| compound | symmetry | case | method | remark | result |
|---|---|---|---|---|---|
| monoclinic F5 Rh1 Zn1 | C2/c, no. 15 | F-site O, atomic position 4e: 0, 0.12, 0.25 | DFT-HSE06 | - | transition level above valence band (0/-1) 2.14 eV; transition level below conduction band (0/-1) 1.09 eV |
| Mo2N | P63/mmc | neutral N vacancy, N-rich | DFT-r2SCAN | - | defect formation energy 3.1 eV |
| tetragonal Cr1 Fe6 Ge1 | P4/mmm, no. 123 | (1 0 1) slab, top layer 2 Fe, then 2 Fe and 2 Fe and, on the other side, top layer CrGe, then 2 Fe | DFT-r2SCAN | - | mean surface energy 2.19 J/m²; mean tensile surface stress averaged over directions 1.7 N/m |
| monoclinic Ba1 Ga1 O5 Sb1 | C2/c, no. 15 | (1 0 0) slab, top layer O, then O and BaGaSbO, from the bulk band edges | DFT-HSE06 | - | electron affinity 3.8 eV |
| tetragonal Cd2 Hg2 Se5 Zn1 | I-4m2, no. 119 | (0 0 1) slab, top layer a half layer of Hg, then Se and Cd, from the bulk band edges | r2SCAN+rVV10 | - | ionization energy 5.4 eV |
| orthorhombic Al1 Be1 Na3 O8 Si2 | P21212, no. 18 | (0 1 1) slab, top layer 2 O, then Be | DFT-r2SCAN | - | filled surface states above valence top 1.19 eV; empty surface states below conduction bottom 0.12 eV; tensile surface stress averaged over directions -0.1 N/m |
| fluorite CaF2 | - | Y–vacancy defect pair (Y_Ca–v_Ca) | DFT-r2SCAN | the host may rearrange around Y_Ca–v_Ca(-3); at or just beyond a band edge in HSE06 | transition level above valence band (-1/-3) 8.42 eV |
| monoclinic Li1 O8 Ta3 | C2/c, no. 15 | Ta-site Ti, Wyckoff site 8f, x = 0.24, y = 0.09, z = 0.75 | r2SCAN with HSE06 band edges | - | transition level above valence band (+3/+2) 0.76 eV; transition level below conduction band (+3/+2) 4.18 eV; transition level above valence band (+2/+1) 0.76 eV; transition level below conduction band (+2/+1) 4.18 eV; transition level above valence band (+1/-1) 1.16 eV; transition level below conduction band (+1/-1) 3.78 eV |